Mn diffusion along the Σ7 (321)[-111] symmetric tilt grain boundary in fcc Cu by DFT (r2SCAN) (remark: this method missed its lab check) -> migration energy of the Mn–vacancy pair on Cu sites along [-111] 1.14 eV, migration energy of the Mn–vacancy pair on Cu sites along [1-45] 1.14 eV, migration energy of the Mn interstitial or interstitialcy along [-111] 1.21 eV, migration energy of the Mn interstitial or interstitialcy along [1-45] 1.21 eV